Compound  Symmetry  System  Functional  Remark  Binding energy of interstitial phosphorus to the vacancy excluding ZPE (positive for attraction) [eV]  P–vacancy binding energy (relative to interstitial P, positive for attraction, with r2SCAN ZPE correction) [eV]
ruthenium oxide  P4<sub>2</sub>/mnm  bound P–vacancy pair, with the vacancy on the O site,, P coordination: 3 O, host Ru off-site  r2SCAN+rVV10 on rescaled r2SCAN geometries  not checked against measurements; run without spin, though r2SCAN would give the crystal moments  2.17  2.18